First-principles data

* Nb₆V₃O₁₁ [P3̄m1]: r2SCAN+U bulk modulus 220 GPa
* RbBiF₄ [Pnma]: DD-r2SCANH with spin-orbit coupling calculated band-gap energy 7.5 eV
* TlScSe2 [R-3m]: r2SCAN+rVV10 calculated band-gap energy 0.8 eV
* Li3PtGe2 [P-3m1]: DFT-r2SCAN cell volume per atom 14 Å³/atom